DFT results

| Compound | Symmetry | Functional | Result |
|---|---|---|---|
| orthorhombic NH4Be(NH3)F3·NH3 | P212121 | r2SCAN+rVV10 | principal EFG component Vzz at the Be site 0.058 ×10²¹ V/m²; Be quadrupolar asymmetry parameter ηQ 0.20; absolute value of the nuclear quadrupole coupling constant of beryllium 0.075 MHz; highest Be NQR frequency 0.038 MHz |
| orthorhombic ZnCu5Ni6 | Immm | r²SCAN | principal EFG component Vzz at the Zn site -1.22 ×10²¹ V/m²; Zn quadrupolar asymmetry parameter ηQ 0.01; absolute value of the nuclear quadrupole coupling constant of zinc 3.60 MHz; highest Zn NQR frequency 1.08 MHz |
| monoclinic NpRhKSe3 | P21/m | r2SCAN+rVV10 | principal EFG component Vzz at the K site -0.95 ×10²¹ V/m²; K quadrupolar asymmetry parameter ηQ 0.71; absolute value of the nuclear quadrupole coupling constant of potassium 1.38 MHz; highest K NQR frequency 0.745 MHz; principal EFG component Vzz at the Rh site 6.28 ×10²¹ V/m²; Rh quadrupolar asymmetry parameter ηQ 0.92 |
| TiMnRuSn | I-4m2 | r²SCAN | principal EFG component Vzz at the Ti site 0.30 ×10²¹ V/m²; Ti quadrupolar asymmetry parameter ηQ 0.06; absolute value of the nuclear quadrupole coupling constant of titanium 1.82 MHz; highest Ti NQR frequency 0.390 MHz; principal EFG component Vzz at the Mn site -0.63 ×10²¹ V/m²; Mn quadrupolar asymmetry parameter ηQ 0.00 |